| Crystal | Space group | Theory | Result |
|---|---|---|---|
| La8Ru3Rh | Cm | DFT (r2SCAN) | V$_{zz}$(Rh) 4.22 ×10²¹ V/m²; asymmetry parameter of the electric field gradient at Rh 0.67 |
| intermetallic MnNiPtZn | I$\bar{4}$m2, no. 119 | DFT (r2SCAN) | unscreened free-electron (Drude) plasma energy 3.35 eV; lowest bare plasma energy over all polarisations 3.15 eV; localized surface plasmon resonance quality factor −ε$_{1}$/ε$_{2}$ at 633 nm 0.17; total solar absorptance of an opaque surface 36 %; visible transmittance T$_{vis}$ at a film thickness of 10 nm 15 %; hyperbolic spectral bandwidth Δ(ħω) 0.00 eV |